PBE gives Ba<sub>2</sub>Au<sub>3</sub>Sb<sub>3</sub>O<sub>8</sub> [R32] (at 5 GPa) (remark: doubtful) a shortest distance from Sb to its first shell of neighbours of 2.180 Å.

PBE+D3(BJ) gives Na<sub>3</sub>Cl<sub>2</sub>Br [Immm] (remark: doubtful: it includes the strain energy of another functional's geometry) a formation energy of -1.90 eV/atom.